Computed values

Within transition-state theory on r²SCAN+rVV10, the reaction [C2H3O2]* + RuCp2 → C5H5* + [C2H3O2]Ru(C5H5) (RuCp2 = bis(cyclopentadienyl)ruthenium) at a full inhibitor layer of acetic acid (bound by AcOH + OH* → C2H3O2* + H2O; 3.4 per nm²), less one molecule per cell, on amorphous SiO2 with 4.1 OH/nm² (1.45 nm² supercell, gas pressure 10 Pa) (remark: not checked against measurements; from a constrained structure, not a true saddle; one patch of a glass that a learned potential made; the slab has a lower form; with estimated vibrations) is found to have a log10 of the net rate per site in s⁻¹ at 150 °C, ignoring competing reactions of -30.0, a log10 of the net rate per site in s⁻¹ at 250 °C, ignoring competing reactions of -24.4 and a log10 of the net rate per site in s⁻¹ at 350 °C, ignoring competing reactions of -20.6.
one N atom replacing one O atom in a-In2O3 (site: O, original coordination: 4 In (2.10, 2.18, 2.21, 2.22 Å)) was studied in HSE06 (remark: a learned potential made the glass; not checked against measurements, and a related check on crystals missed; one site in one model), where its (-/+) transition level above the valence band equals 1.82 eV.
Al(N(CH3)2)3 + ScI3 → Al(N(CH3)2)3I + ScI2 (all species adsorbed, Al3Sc(111), Al/Sc termination) was studied in r²SCAN+rVV10//rev-vdW-DF2 (remark: the same calculation in rev-vdW-DF2 missed its lab check), where its reaction barrier referenced to the separately adsorbed reactants equals 1.25 eV.
Slip by 1/6[-1-12] on (111) in cubic PbS (space group Fm-3m) was studied in PBEsol on r²SCAN geometries (remark: not checked against measurements; the crystal is soft or unstable, so it depends on the cell's height), where its γus (normal relaxation only) equals 361 mJ/m² and its generalised stacking fault energy at complete slip, with relaxation restricted to the normal direction equals 324 mJ/m².
Within r²SCAN+rVV10, a w-Al0.67Sc0.33N(0001) capacitor (Pt(111) electrodes, shorted, V = 0) (8 cation planes thick, ordered alloy with zigzag chains of the rarer cation, fcc Pt strained to fit the film, abrupt single-domain model, with Mg in place of all the outermost cations at its top interface, polarized away from the top interface, planes counted from the interface that the polarization points away from) (remark: not checked against measurements) is found to have a layer-projected DOS at the Fermi energy, cation layer 1 of 0.015 per eV per cation, a layer-projected DOS at the Fermi energy, cation layer 2 of 0.0016 per eV per cation, a layer-projected DOS at the Fermi energy, cation layer 3 of 0.00037 per eV per cation, a layer-projected DOS at the Fermi energy, cation layer 4 of 9.8e-05 per eV per cation, a layer-projected DOS at the Fermi energy, cation layer 5 of 0.00033 per eV per cation and a layer-projected DOS at the Fermi energy, cation layer 6 of 0.00074 per eV per cation.
Within LAK + Boltzmann transport with a constant relaxation time, orthorhombic Rh2Sb (space group Pnma) (r²SCAN geometry, b < a < c setting) (remark: the same calculation in r2SCAN missed its lab check on Hall coefficients for a constant mean free path) is found to have an ordinary Hall coefficient for B ∥ a and ωcτ ≪ 1 at 295 K (RH < 0 for electrons) of 1.75 ×10⁻¹⁰ m³/C, an ordinary Hall coefficient R0 at 295 K in a weak field parallel to b (negative for electron-like carriers) of 6.01 ×10⁻¹⁰ m³/C, an initial slope dρ_H/dB of the ordinary Hall resistivity at 295 K for B ∥ c (negative if electron-like) of 2.94 ×10⁻¹⁰ m³/C and an ordinary Hall coefficient R0 in the weak-field limit at 295 K, averaged over directions (negative for electron-like carriers) of 3.57 ×10⁻¹⁰ m³/C.
Within r²SCAN+rVV10, the reaction Si-C + H2O → Si-OH + H-C of one molecule with one Si-C bond in amorphous SiCN:H with a hydrogen content of 39 at.% (simulation cell Si36N22C28H54) (at one 1.89 Å bond picked for a low product, with the attacked Si bonded to 1 H, 1 N and 2 C, and the leaving C to 1 H and 3 Si at angles of 90°, 110° and 146° to the bond, in the product) (remark: the glass is a bond-switching model) is found to have a Si–C distance (attacked atom to leaving atom) of 3.71 Å, a separation between the Si under attack and the incoming molecule's O of 1.67 Å, a d(O_molecule–H_transferred) of 3.51 Å and a r(leaving C···transferred H) of 1.10 Å.
Within ωB97M-V/SMD//B3LYP-D4, the third intermediate in the aqueous cleavage of the Si-N bond of Si(NH2)3-NHSiH3 (a cluster model of silicon nitride) by H2SO4 (3 further explicit waters, etchant at 1 mol/L, its parts already together, associative path; at this point: adduct) is found to have a Si-N WBO (bond to leaving group) of 0.82, an IAO-derived charge of the silicon center of 1.76 e, a q_IAO(leaving N) of -1.18 e and a bond order (Wiberg) of the new Si–O linkage of 0.80.
Within r²SCAN+rVV10//rev-vdW-DF2, the decomposition of surface-bound SiF3 to surface-bound SiF2 and fluorine adatom on W(110) (remark: the same calculation in rev-vdW-DF2 missed its lab check) is found to have an activation energy (Ea) relative to the adsorbed reactant state of 0.66 eV.
Within PBE0-D3(BJ)//ωB97X-D3(BJ), the gas-phase dissociative electron attachment e⁻ + HfCp2(NH2) → HfCp2 + NH2⁻ (remark: not checked against measurements; a ground state's spin is unsure) is found to have a thermodynamic energy threshold E_thr at 0 K of 3.89 eV.
the reaction 3 IrCl(CO)3(g) + 13/2 SiH4(g) → Ir3Si5(s) + 3/2 SiCl2(g) + 9 CO(g) + 13 H2(g) was studied in optB88-vdW//rev-vdW-DF2 (remark: this method missed its lab check, putting depositions too far uphill), where its reaction energy (electronic) equals 0.37 eV, its Gibbs reaction energy at 200 °C, all gases at 1 bar each equals -8.47 eV, its Gibbs reaction energy at 300 °C, all gases at 1 bar each equals -10.12 eV and its Gibbs reaction energy at 400 °C, all gases at 1 bar each equals -11.79 eV.
Within RPBE on rescaled rev-vdW-DF2 geometries, Cu in place of one Si atom 1.9 Å below the Si-terminated NbSi2(10-12) surface (remark: the same calculation in rev-vdW-DF2 missed its lab check on pure metals) is found to have an E_sub (Cu replacing Si, solid Cu and Si as references) of 1.50 eV and an E_segr from a like site at 4.1 Å depth to this site (negative if exothermic) of 0.02 eV.
the gas-phase dissociation Mo(cod)(CO)2⁻ → Mo(cod)(CO)⁻ + CO (cod: 1,5-cyclooctadiene) was studied in ωB97M-V//ωB97X-D3(BJ) (remark: not checked against measurements), where its energy of dissociation at 0 K equals 1.94 eV.
An O atom (bonded to 1 In and 2 Ga; 2.98 Å from the defect) at an O vacancy holding one H (charge -1; as H on metal; the missing O was bonded to 2 In, 1 Ga and 1 Zn; nearest metals In at 1.3 Å, In at 2.1 Å, Ga at 2.3 Å, Zn at 2.7 Å and Ga at 3.4 Å) in InGaZnO4 (amorphous, quench rate = 3 K/ps) was studied in r2SCAN (remark: such values missed their lab check; a learned potential made the glass; metals trap two of the electrons, and in HSE06 such forms are almost never as stable as charge +1), where its ¹⁷O QCC (C_Q) equals 3.81 MHz and its asymmetry ηQ of the quadrupole coupling tensor equals 0.45.
cleavage of the AlCl–NH3 bond in gas-phase AlCl(NH3) was studied in ωB97M-V//ωB97X-D3(BJ) (remark: not checked against measurements), where its bond dissociation energy D_0 equals 0.42 eV.
Within r²SCAN-D4//ωB97X-D3(BJ), the gas-phase ion-pair formation e⁻ + Ir(NH3) → Ir⁻ + NH3⁺ + e⁻ (remark: not checked against measurements) is found to have a thermodynamic energy threshold E_thr at 0 K of 9.37 eV.
N on O's site next to Si on Hf's site in monoclinic HfO2 (space group P21/c) (charge -1, on the O site with 4 Hf at 2.14 to 2.25 Å, atom: Si with 3 O at 1.66 to 1.70 Å and 1 N at 1.76 Å, part of the defect) was studied in r2SCAN, where its ground-state Bader charge of Si equals 3.09 e.
Within RPBE, an isolated Co adatom on Ru(0001) with 25% Sn in the top layer (remark: not checked against measurements; the added element's arrangement is assumed) is found to have an adatom migration barrier for hopping in the most favourable direction of 0.740 eV.
Within PBEsol, adsorbed atomic F on the (110) surface of cubic Mo (space group Im-3m) (F adsorbed in the middle of the terrace on unreconstructed vicinal (5 4 -1), binding to 2 terrace Mo, 11.5 Å wide terraces, one F every 8.1 Å along the [1-11] step direction) (remark: not checked against measurements) is found to have an energy relative to the most stable terrace site of 0.04 eV.
The Co_Si defect in zinc blende SiGe (ordered alloy, total magnetic moment 1 μB for q = 0 and 2 μB for q = -1) was studied in DD-r²SCAN (remark: may be a broken-symmetry spin state; the carrier changes its orbital on the way; from an extrapolated curve; such barriers missed their lab check, and real ones can be far lower), where its classical electron-capture energy barrier from the crossing of the configuration-coordinate curves, initial charge 0 equals 1.63 eV.
Within harmonic transition-state theory on RPBE//rev-vdW-DF2, C2H4* dissociation to CH2CH* and H* on the Mo/N termination of β-Mo2N(001) is found to have a log10 of the forward rate constant in s⁻¹ at 200 °C of 7.8, a log10 of the forward rate constant in s⁻¹ at 300 °C of 8.7, a log10 of the forward rate constant in s⁻¹ at 400 °C of 9.3, a log10 of the backward rate constant in site⁻¹ s⁻¹ at 300 °C and unit coverages of 7.8 and a log10 of the reactive uptake coefficient per gas-surface collision at T = 300 °C of -3.4.
Slip by 1/6[11-2] on (111) in cubic Si (space group Fd-3m) (glide set, p-type, free carriers 10×10²⁰ /cm³) was studied in HSE06 on r²SCAN geometries (remark: not checked against measurements), where its γus (normal relaxation only) equals 1588 mJ/m² and its generalised stacking fault energy at complete slip, with relaxation restricted to the normal direction equals 39.6 mJ/m².
Within ωB97M-V//ωB97X-D3(BJ), the gas-phase dissociative ionization e⁻ + MoO → Mo + O⁺ + 2 e⁻ (remark: not checked against measurements) is found to have a thermodynamic energy threshold E_thr at 0 K of 18.95 eV.
Within r²SCAN on r²SCAN+rVV10 geometries, a Cl atom (in Cl5W; bonded to W) of reacted WCl6 (split into Cl5W (on Ir) and Cl (on Ir)) on Ir(111) (clean surface) (areal coverage of 0.98 per square nanometer) (remark: other products may be lower; a charge-transfer final state, so the main line may lie higher) is found to have a net Bader charge of the core-ionized chlorine atom, core-hole charge included of 0.03 e and a gain in QTAIM electron population of the adsorbate due to the core hole (exaggerates the charge transfer) of 0.95.
Within ωB97M-V//ωB97X-D3(BJ), the reaction V(SiH3)Cl3(g) + e⁻ → V(SiH3)Cl2⁺(g, rearranged) + Cl⁻(g) + e⁻ (remark: not checked against measurements; unsure, as CCSD(T) disagrees) is found to have a thermodynamic energy threshold E_thr at 0 K of 6.93 eV.
Within ωB97M-V/C-PCM//B3LYP-D4, the aqueous cleavage of the Ga-As bond of Ga(OH)2(H2O)-AsH2 (a cluster model of GaAs) by OH⁻ (6 further explicit waters, etchant at 1 mol/L, hydrolysis) (remark: this method missed its lab check; includes the metal's uptake of water; the metal may hold too few waters) is found to have a complexation free energy at 25 °C (reactant complex minus separated reactants) of -69.6 kJ/mol, a Gibbs energy of the intermediate relative to the separated reactants (with the bond broken and no new group other than water on the metal, 25 °C) of 8.5 kJ/mol, a TS2 free energy referenced to the free reactants (H-transfer step, T = 25 °C) of 8.7 kJ/mol and a ΔG of the product complex vs. separated reactants (25 °C) of -57.9 kJ/mol.
An O atom (bonded to 4 Zn at 1.95 to 2.01 Å) in amorphous mixed oxide of indium, gallium and zinc in the atomic proportions 1:3:6 (defect-free quenched configuration #1) was studied in LAK on r²SCAN geometries (remark: such values missed their lab check; a learned potential made the glass), where its ¹⁷O QCC (C_Q) equals 1.62 MHz.
gaseous TaF5 (name: tantalum pentafluoride) was studied in binary-encounter-Bethe (BEB) theory on Hartree-Fock orbitals with an ωB97M-V threshold (remark: not checked against measurements; Hartree-Fock's electronic state may differ from DFT's), where its rate coefficient for ionization by electron impact (Maxwell–Boltzmann distribution, k_BT_e = 2 eV) equals 7.9e-18 m³/s, its rate coefficient for ionization by electron impact (Maxwell–Boltzmann distribution, k_BT_e = 3 eV) equals 1.8e-16 m³/s, its rate coefficient for ionization by electron impact (Maxwell–Boltzmann distribution, k_BT_e = 5 eV) equals 2.6e-15 m³/s and its rate coefficient for ionization by electron impact (Maxwell–Boltzmann distribution, k_BT_e = 10 eV) equals 2.6e-14 m³/s.
single Pt atom on freestanding graphene with a H-terminated four-atom hole (one C and its three neighbours), one H on each of 6 rim atoms was studied in r²SCAN+rVV10 (remark: this method missed its lab check; an electronic state is unsure), where its ΔETS for atom permeation, referenced to the gas-phase atom equals -2.48 eV, its transition-state energy for passing through the sheet, relative to bulk Pt equals 3.63 eV and its saddle-point energy for permeation through the sheet, relative to an adatom on the pristine sheet equals -0.73 eV.
[SnCl(OH)(H2O)2]⁰(aq) (singlet, see-saw structure) was studied in B3LYP-D4/C-PCM with no outer waters, where its O–H bond length for the most positively charged H equals 0.972 Å, its zero-point vibrational energy equals 157.4 kJ/mol and its coordination number of Sn equals 4.
the reaction Ru(cyclo[CCHCHCHCHCH])(chd)* → Ru(chd)* + cyclo[CCHCHCHCHCH]* on Al-terminated RuAl(100) (chd: 1,3-cyclohexadiene) was studied in r²SCAN+rVV10//rev-vdW-DF2 (remark: the same calculation in rev-vdW-DF2 missed its lab check; the saddle has no imaginary mode on a rigid slab), where its activation energy (Ea) relative to the adsorbed reactant state equals 1.04 eV.
Within r2SCAN, an O atom (bonded to 2 In and 1 Ga; 2.43 Å from the defect) at an O vacancy holding one H (charge +1; as H on metal; the missing O was bonded to 2 In and 1 Ga; nearest metals Ga at 1.7 Å, In at 2.1 Å, In at 2.8 Å, Ga at 3.1 Å and Ga at 3.2 Å) in amorphous indium gallium oxide with an atomic In:Ga ratio of 1:1 (remark: such values missed their lab check; a learned potential made the glass) is found to have a ¹⁷O QCC (C_Q) of 6.28 MHz and an asymmetry ηQ of the quadrupole coupling tensor of 0.26.